FeGe3SeSTe2 in Pm by DFT (PBE) (remark: not the ground state) => net moment 0.50 μB per atom
iron metagermanate (FeGeO3) in C2/c, biaxial ε_∥ = +1.5%, (001) plane by HSE03 => net moment 0.80 μB per atom
MoVS4 in P-3m1, +1% uniaxial strain along [1-100], other dimensions held by DFT (PBE) => net moment 0.12 μB per atom
CuVOTe in P4/nmm by DFT (PBE) => net moment 0.52 μB per atom
CoNi3 in Cmmm, biaxial ε_∥ = +2%, (001) plane by vdW-DF-cx => net moment 0.88 μB per atom [measured: unstrained Co0.25Ni0.75 (alloy, Fm-3m): saturation moment per atom = 0.89 μB]
CoPt2Fe in Pmmm by DFT (PBE) => net moment 1.41 μB per atom
Pb2TiRuO6 in P4/mmm by DFT (PBEsol) => net moment 0.07 μB per atom
NiAs-type chromium antimonide in P63/mmc by DFT-LDA => net moment 1.16 μB per atom
Mn2PCl in Cm, biaxial ε_∥ = +1.2%, (001) plane by DFT (PBEsol) => net moment 0.00 μB per atom
NaLi2CuMoSe4 in P-42m by HSE06 hybrid DFT (remark: not the ground state) => net moment 0.22 μB per atom
Fe2Co3Au3 in P4mm by DFT (PBEsol) => net moment 1.32 μB per atom
Ni2GaAl2Pb5 in Imm2 by DFT (PBE) => net moment 0.00 μB per atom
Ru3Co2Ni in Cmmm by DFT (PBEsol) => net moment 0.33 μB per atom
ReCl6 in R-3, at 4 GPa by DFT (PBEsol) => net moment 0.13 μB per atom
NbMn2Al in Fm-3m, biaxial ε_∥ = -0.5%, (001) plane by DFT-LDA => net moment 0.48 μB per atom
Cu2SiO4 in I41/amd, +2.4% biaxial strain in the (001) plane, other dimensions held by DFT-LDA => net moment 0.00 μB per atom